Computed values

| Crystal | Space group | Method | Shear modulus G [GPa] | Elastic modulus (E) [GPa] |
|---|---|---|---|---|
| Nd2CoMnO6 | P21/c | r2SCAN+U | 78 | 204 |